DFT results

r2SCAN run on IrSi (iridium monosilicide) (space group #62), Os interstitial (Osᵢ) (remark: not checked against measurements) finished: solution energy (against bulk Os) = 2.85 eV
HSE06 on r2SCAN geometries run on amorphous InGaO_x (In/Ga = 1/2), In atom (bonded to 5 O; 3.43 Å from the defect) at interstitial H (charge +1; as a hydroxyl; nearest metals Ga at 2.3 Å, Ga at 2.7 Å, In at 2.7 Å, Ga at 2.8 Å and Ga at 2.9 Å) (remark: such values missed their lab check, which had only other elements; a learned potential made the glass; includes a lasting rearrangement of the glass) finished: quadrupole coupling C_Q of ¹¹⁵In = 185 MHz
PBEsol run on α-cristobalite SiO₂(101) slab bearing 4.9 single silanols (≡Si-OH) per square nanometer of surface, band of the Hf-Cl stretch of Cl bonded to Hf (the higher in wavenumber of 2 such; one mode per cell) at the reacting site after the step O-HfCl3* + MeOH → O-HfCl2(OMe)* + HCl (earlier: HfCl4 binds at O-H and loses Cl as HCl), 1.6 nm² cell (remark: not checked against measurements; the product may have lower forms; less sure, as it couples to atoms that were held; rough, from few k-points) finished: infrared intensity (per cell, summed over both in-plane directions) = 34 km/mol
r2SCAN+rVV10//rev-vdW-DF2 run on elementary step CH₃OH* → CH₃* + OH* over Rh(111) at a (Cp) precoverage of 1.9 per nm², 1.57 nm² cell (remark: the same calculation in rev-vdW-DF2 missed its lab check on clean surfaces' barriers; a lower path, on which other bonds change too, may exist; the slab's lower magnetic state isn't used; it binds differently on the clean surface; the clean surface's cell may differ in width) finished: energy of the transition state less that on the clean surface, both relative to the gas = 0.29 eV
HSE06 on r2SCAN geometries run on amorphous Ga-Zn oxide (Ga:Zn = 1:1), O atom (bonded to 2 Ga and 1 Zn at 1.81 to 1.95 Å) (the lower in coupling of 2 such), defect-free, quenched sample 4 (remark: such values missed their lab check; a learned potential made the glass; the sign means little, as η is near 1) finished: quadrupole coupling C_Q of ¹⁷O = -4.59 MHz
rev-vdW-DF2//r2SCAN+rVV10 run on uncovered monoclinic HfO₂ (001), etch step *HfF3 + HF(g) → *HfF3-F + H (on 1 OH), where F is shared with Hf (HF splitting its H-F bond; once the site has reacted with 3 HF), 1.06 nm² cell (remark: not checked against measurements; the surface is metastable, as it has a lower form) finished: adsorption energy before reaction (negative if bound) = -0.61 eV, reaction energy (from the separated reactants to the product) = -1.19 eV
rev-vdW-DF2 run on surface reaction AlHCl* → AlH* + Cl* over θ-CuAl₂(101) (Al/Cu termination) (remark: this method puts whole depositions too far uphill) finished: reaction energy (each species adsorbed separately) = 0.12 eV
r2SCAN run on Ag₃Sn (space group #59), D0a structure, axes b < c < a, in tension along [100], other stresses relaxed finished: stiffness of the softest long-wavelength acoustic wave (at 8.8% tensile strain) = 4.4 GPa
HSE06 on r2SCAN geometries run on amorphous In-Zn oxide (In:Zn = 1:2), Zn atom (bonded to 5 O; to 4 O without the defect; 3.57 Å from the defect) at an O vacancy (charge 0; the missing O was bonded to 1 In and 2 Zn; nearest metals Zn at 1.6 Å, Zn at 1.6 Å, In at 1.9 Å, Zn at 3.3 Å and Zn at 3.4 Å) (remark: such values missed their lab check; a learned potential made the glass) finished: quadrupole coupling C_Q of ⁶⁷Zn = -22.9 MHz
LDA run on zinc blende ZnS, stress-free (remark: not checked against measurements) finished: energy relative to the wurtzite phase = -6.9 meV per formula unit
rev-vdW-DF2//r2SCAN+rVV10 run on clean InAs(001)(2×4)-β2, reaction In(CH3)3(g) → In(CH3)2* + CH3* (dissociative adsorption) at the two atoms of one dimer (bare As and bare As), the dimer is a top one, 2.96 nm² cell (remark: not checked against measurements) finished: adsorption energy before reaction (negative if bound) = -0.62 eV, reaction energy (from the separated reactants to the product) = -1.33 eV
LAK on r2SCAN geometries run on amorphous GaZnO_x (Ga/Zn = 2/1), O atom (bonded to 2 Ga and 1 Zn; 2.91 Å from the defect) at an O vacancy (charge 0; the missing O was bonded to 2 Ga and 1 Zn; nearest metals Ga at 1.5 Å, Ga at 1.6 Å, Zn at 3.3 Å, Ga at 3.3 Å and Ga at 3.5 Å) (remark: such values missed their lab check; a learned potential made the glass) finished: quadrupole coupling C_Q of ¹⁷O = 2.91 MHz